DFT results

## ThRhAs (F-43m)
DFT-PBEsol results
remark: doubtful
average electronic part of the relative permittivity: 21.15
long-wavelength refractive index n∞ averaged over polarisation directions: 4.598